Calculated properties

When orthorhombic LiV2O5 (space group Pmn21) is calculated with r²SCAN+U, the formation energy is -2.4 eV/atom.
When monoclinic LiVSi2O6 (space group C2/c) is calculated with r²SCAN+U, the formation energy is -2.9 eV/atom.
When AgIn3As2Te2 (space group P-4m2) is calculated with r²SCAN+rVV10, the formation energy is -0.3 eV/atom.
We ran r2SCAN on tetragonal Sr10MnRu4O20 (space group I4/mmm) and found that its formation energy is -2.4 eV/atom.
We ran r2SCAN on orthorhombic CuIn3P2S2 (space group Fmm2) and found that its formation energy is -0.5 eV/atom.
When monoclinic In4Se3S2 (space group C2/m) is calculated with r²SCAN+rVV10, the formation energy is -0.6 eV/atom.
We ran r2SCAN on rhombohedral Cs2AgZn2 (space group R-3m) and found that its formation energy is 0.0 eV/atom.
We ran r2SCAN on monoclinic SnGe2O6 (space group C2/c) (no spin) and found that its formation energy is -1.8 eV/atom.
We ran r2SCAN on tetragonal Li2ZnSiTe4 (space group I-42m) and found that its formation energy is -0.6 eV/atom.
When rock-salt LiCl (space group Fm-3m) is calculated with r2SCAN, the formation energy is -2.1 eV/atom. Experiment gives it a formation enthalpy of -97.7 kcal/mol (single crystal, 298 K).
When Y5CuS4 (space group C2/m) is calculated with HSE06, the formation energy is -1.8 eV/atom.
When tetragonal Ti4TaAl3 (space group P4/mmm) is calculated with r2SCAN, the formation energy is -0.3 eV/atom.
We ran HSE06 on CaCeV2O8 (space group I-4m2) and found that its formation energy is -2.9 eV/atom.
We ran r2SCAN on monoclinic Sc3CuGe3 (space group C2/m) and found that its formation energy is -0.8 eV/atom.
When triclinic Hg2CdO2(SO4) (space group P-1) is calculated with r²SCAN+rVV10, the formation energy is -1.2 eV/atom.
When rhombohedral Ni4TiGeO8 (space group R3m) is calculated with r²SCAN+U, the formation energy is -1.8 eV/atom.
We ran r2SCAN on trigonal TiTa2C3 (space group P-3m1) and found that its formation energy is -0.8 eV/atom.
When orthorhombic Ir2HfSi (space group Pnma) is calculated with r2SCAN, the formation energy is -1.0 eV/atom.
We ran r2SCAN on L12 PdCu3 (space group Pm-3m) and found that its formation energy is -0.1 eV/atom.
We ran HSE06 on orthorhombic BaBiO(BO3) (space group Pnma) and found that its formation energy is -2.3 eV/atom.
We ran r²SCAN+rVV10 on orthorhombic Sr2CuGeSi2 (space group Pmm2) and found that its formation energy is -0.5 eV/atom.
We ran r2SCAN on monoclinic Zr2RuGa3 (space group Cm) and found that its formation energy is -0.6 eV/atom.
We ran r²SCAN+rVV10 on orthorhombic Cd4Se3S (space group Pmm2) and found that its formation energy is -0.7 eV/atom.
When orthorhombic Sr2Zn2GaSi (space group Fmmm) is calculated with r²SCAN+rVV10, the formation energy is -0.4 eV/atom.
We ran r2SCAN on monoclinic BaIn2O4 (space group P21/c) and found that its formation energy is -2.1 eV/atom.
We ran PBEsol on trigonal Ti6C5 (space group P-3m1) and found that its formation energy is -0.8 eV/atom.
When trigonal BaYZn2Ge2 (space group P-3m1) is calculated with r2SCAN, the formation energy is -0.7 eV/atom.
When orthorhombic TbDy2Ru (space group Pnma) is calculated with r2SCAN, the formation energy is -0.3 eV/atom.
We ran r2SCAN on spinel nickel cobalt sulfide and found that its formation energy is -0.5 eV/atom.
When rhombohedral La4Te3S (space group R-3m) is calculated with r²SCAN+rVV10, the formation energy is -2.0 eV/atom.
When monoclinic CoPdAs4 (space group P21/c) is calculated with r2SCAN, the formation energy is -0.3 eV/atom.
We ran r2SCAN on trigonal MnCuSb2 (space group P-3m1) and found that its formation energy is -0.1 eV/atom.